First-principles data

1. cubic SiGe(110)/cubic yttrium oxide (110): r²SCAN+rVV10 work of separation (WoS) 1.87 J m-2, closest atomic contact across the interface 1.68 Å, interfacial dipole energy 2.57 eV
2. two-layer Zr<sub>5</sub>P<sub>2</sub>S<sub>4</sub>: r²SCAN+rVV10 (remark: this method failed a lab check: work of separation) reversible work of separation per unit interface area 0.371 J m-2